Formula  Case  Method  Remark  ε_11^S (static, ⊥ c)  Static k value along c at fixed strain
hexagonal wurtzite AlN with a cation-site Zn fraction of 4.17% and an anion-site O fraction of 4.17%  fully relaxed Al46Zn2N46O2 supercell, one special quasi-random structure  r²SCAN  -  7.86  9.22
wz-GaN:Li,Ta with 8.33% Li and 8.33% Ta as percentages of all cation sites  fully relaxed Ga40Li4Ta4N48 supercell, one special quasi-random structure  LDA  not checked against measurements  11.08  15.38
wz-Al0.67Sc0.33N:Ca,Si with 4.17% Ca and 4.17% Si as percentages of all cation sites  fully relaxed Al28Sc16Si2Ca2N48 supercell, one special quasi-random structure  r²SCAN  -  9.76  12.89
wz-Al0.75Sc0.25N:Zn,Si with 8.33% Zn and 8.33% Si as percentages of all cation sites  fully relaxed Al28Sc12Si4Zn4N48 supercell, one special quasi-random structure  r²SCAN  -  9.57  12.75
wz-AlN:Ga,Gd with 12.5% Ga and 12.5% Gd as percentages of all cation sites  fully relaxed Al36Ga6Gd6N48 supercell, one special quasi-random structure  LDA  -  9.61  11.33
vacancy-compensated Mg-doped wurtzite Al0.75Sc0.25N (Mg on 6.25% of cation sites, vacancies on 2.08% of N sites)  fully relaxed Al33Sc12Mg3N47 supercell, one special quasi-random structure  LDA  -  9.59  13.59
Sb-substituted wurtzite GaN (33.3% cation-site substitution)  fully relaxed Ga32Sb16N48 supercell, one special quasi-random structure  HSE  not checked against measurements  20.93  27.08
wz-AlN:Ga,Lu with 4.17% Ga and 4.17% Lu as percentages of all cation sites  fully relaxed Al44Ga2Lu2N48 supercell, one special quasi-random structure  r2SCAN+rVV10  -  8.05  9.51
hexagonal wurtzite AlN with a cation-site Be fraction of 8.33% and an anion-site O fraction of 8.33%  fully relaxed Al44Be4N44O4 supercell, one special quasi-random structure  HSE  -  7.78  9.09
zirconium-doped wurtzite Zn0.67Mg0.33O (4.17% of the cation sites) with 4.17% compensating cation vacancies  fully relaxed Zn28Mg16Zr2O48 supercell, one special quasi-random structure  GGA-PBEsol  not checked against measurements  7.93  12.04
wurtzite GaN with La on 8.33% of the cation sites  (0001) film at +1% biaxial strain, one quasi-random Ga44La4N48 cell  r²SCAN  not checked against measurements  11.54  12.67
wz-AlN:Mg,Hf with 4.17% Mg and 4.17% Hf as percentages of all cation sites  fully relaxed Al44Mg2Hf2N48 supercell, one special quasi-random structure  r2SCAN+rVV10  -  8.00  9.76